Simulation summary

Crystal & Symmetry & Theory & Tuned share of exact exchange at short range [%] & Spread of the Wannier function that it's tuned on [Å²] \\
\hline
Hg3S2I2 & #199 & an optimally tuned hybrid (PBE-based) & 37.6 & 3.21 \\
RbZnP3O9 & #146 & an optimally tuned hybrid (PBE-based) & 36.0 & 1.50 \\
Cs3Ag3Bi2 & R-3m & an optimally tuned hybrid (PBE-based) & 28.9 & 5.08 \\
BaPb2F6 & #174 & an optimally tuned hybrid (PBE-based) & 37.2 & 1.13 \\
ZnSc2S4 & #227 & an optimally tuned hybrid (PBE-based) & 30.6 & 2.19 \\
ilmenite-type sodium bismuthate & - & an optimally tuned hybrid (PBE-based) & 19.4 & 0.91 \\
ordered Rb0.5K0.5NbO3 & #8 & an optimally tuned hybrid (PBE-based) & 21.7 & 1.56 \\
PbBiO2F & P21/m & an optimally tuned hybrid (PBE-based) & 18.1 & 2.87 \\